Task: estimate the HSE06 hybrid DFT result for an Al atom (bonded to 4 O at 1.75 to 1.99 Å; 3.8 Å from the defect's centre; 2.9 Å into the amorphous Al2O3 from the interface) at an O vacancy with added F (charge +1; 0.9 Å into the amorphous Al2O3 from the interface) in a stack of amorphous InGaZnO4 capped with amorphous Al2O3 (remark: one small model of the interface; includes a wider rearrangement of the stack; atoms move off their sites).
Answer: intrinsic-atomic-orbital (IAO) charge of Al (ground state) 1.38 e